DFT results

Task: estimate the WC result for triclinic BaCuO4 [P-1, #2] (remark: doubtful).
Answer: effective mass of electrons 2.74 m_e

Q: What does TM give for LuBiO4 [C2/c]?
A: The effective mass of electrons is 0.27 m_e.